{"formula": "W at the Σ19 symmetric tilt GB in fcc Cu with boundary plane (331) and tilt axis [1-10]", "case": "substituting for Cu, 3.59 solute atoms per nm²", "xc": "PBEsol + Landauer transport", "remark": "the same calculation in r2SCAN missed its lab check on pure metals' clean boundaries; may not be converged", "added area-specific resistance vs. the undoped boundary [fΩ m²]": 0.465, "area-specific resistance [fΩ m²]": 0.717, "average electron reflection coefficient [%]": 45.4, "conductance per area from the Landauer formula [×10¹⁵ S/m²]": 0.6330}
{"formula": "monoclinic ZrO2", "sg": "P21/c", "case": "Cl on O's site next to a vacancy of O, charge +2, spin 1/2, on the O site with 3 Zr at a mean 2.09 Å and the O site with 3 Zr at a mean 2.09 Å, about C1 symmetry, nucleus: Zr with 6 O at 2.03 to 2.28 Å, 3.48 Å from the atom with the most spin", "xc": "r2SCAN on HSE06 geometries", "remark": "hardly checked against measurements for such a metal; much of the isotropic part may be the PAW potential's error; the isotropic part is numerically unsure by about 3 MHz; the orbital term is left out, and may be large; the isotropic part lacks core polarization; in a test radical the isotropic part was over 25% off the all-electron value", "isotropic hyperfine parameter a for zirconium-91 [MHz]": -53.5}
{"formula": "AlAs (F-43m) with Se on 1.56% of the As sites (3.4×10²⁰ cm⁻³)", "case": "periodic array of neutral dopants, at the undoped r2SCAN lattice, no spin-orbit coupling", "xc": "DFT-r2SCAN", "remark": "the same calculation in HSE06 missed its lab check", "calculated bandgap shift upon doping, measured between the host-like band edges [eV]": -0.005}
{"formula": "formation of TiF3(OH) and Ti(OH)4 from HF and Ti(OH)3(OTiF2(OH)) in an aqueous medium", "case": "undissociated molecules at 1 mol/L in pure water, no explicit solvent", "xc": "LC-ωPBE-D3(BJ)/SMD//B3LYP-D4", "remark": "checked against only a few measurements; the continuum hydrates HF too weakly", "ΔrG(25 °C) [kJ/mol]": -25.1}